DFT (r2SCAN) gives an isolated 1.18 nm thick (100) slab of AlSc (Pm3̄m) (7 atomic planes, top and bottom surfaces terminated by aluminum) (remark: not checked against measurements) an E − E_bulk per atom (0 K, μ of excess atoms set to that of metallic Al) of 0.246 eV atom⁻¹ and a surface energy per nominal area at 0 K (excess atoms referenced to Al metal) of 1.21 J/m^2.
r2SCAN ΔSCF predicts that an O atom (of a hydroxyl; neighbours Zn at 2.02 Å (which has 4 O), In at 2.19 Å (5 O), In at 2.35 Å (6 O); H at 0.988 Å; 0.99 Å from the defect) at two interstitial H from a split H2 (charge 0; as one H on metal and a hydroxyl; the metals nearest to either H are In at 1.8 Å, Zn at 2.3 Å, In at 2.6 Å, In at 2.8 Å and In at 3.2 Å) in amorphous indium-zinc oxide (5:1 In:Zn) (remark: a learned potential made the glass) has a XPS chemical shift ΔE_b of the O 1s level relative to its mean in the defect-free film of 1.08 eV.
r2SCAN+rVV10 predicts that In-doped m-HfO₂ (P21/c), 6.25 cat% In, with 1.56% compensating O vacancies (in-plane lattice fixed to the polar phase's (111) plane at +2% biaxial strain, most stable orientation of this phase, one Hf₃₀In₂O₆₃ special quasirandom structure) (remark: not checked against measurements) has a ΔE relative to the polar Pca2_1 film of -11.6 meV per formula unit.
RPBE//rev-vdW-DF2 predicts that the reaction ScCp2Cl* → Sc(cyclo[CCHCHCHCH])CpCl* + H* on Al/Sc-terminated Al3Sc(111) precovered with 5.4 C2H5 per nm² (periodic surface cell of 2.03 square nanometres) (remark: the barrier may be too high, as the path starts above the reactants' lowest state; the reactant is unbound in this method, so this means little) has a forward activation barrier from the adsorbed reactant of 3.37 eV.
PBE0-D3(BJ)/SMD//B3LYP-D4 with no outer waters gives the aqueous conversion of [Zr(C7H4O3)(H2O)6]²⁺ (square antiprismatic, singlet, ligand bound by 1 carboxyl O and 1 phenolic O) to [Zr(C7H5O3)(OH)(H2O)4]²⁺ (pentagonal bipyramidal, singlet, ligand bound by 1 carboxyl O and 1 phenolic O, protonated at carboxyl O) (balanced by liquid water; ligand, in any protonation state: salicylate) (remark: not checked against measurements) a ΔG⦵ at 25 °C of -10.8 kJ mol⁻¹.
DFT (r2SCAN) gives the 13 O atoms (those within 4 Å of the defect) at an O vacancy holding one H (charge +1; as H on metal; the missing O was bonded to 4 In; nearest metals In at 1.9 Å, In at 2.3 Å, In at 2.6 Å, In at 2.8 Å and In at 3.3 Å) in amorphous indium-gallium oxide (3:1 In:Ga) (remark: not checked against measurements; a learned potential made the glass; without the cell's charged background, about 0.2 eV higher per unit of positive charge) a mean O 1s ΔBE (initial state, same atoms, defective minus defect-free) of 0.08 eV.
RPBE//rev-vdW-DF2 predicts that H loss from adsorbed AlH(CH₃)₂ to give Al(CH₃)₂* and H* on the Al/Co termination of CoAl(110) after preadsorption of 6.6 Cl atoms nm⁻² (periodic surface cell of 0.91 square nanometres) has a forward activation barrier from the adsorbed reactant of 0.24 eV, a reverse reaction barrier with respect to separately adsorbed products of 0.89 eV and a TS energy vs. gas-phase reactant of -0.66 eV.
DFT (r2SCAN) gives interstitial Sn in zinc-blende InP (F-43m) (in the lowest form on its migration path) (remark: a rival form or path lies close; this method missed its lab check) an Ω_rel at q = 0 of 35.8 Å3.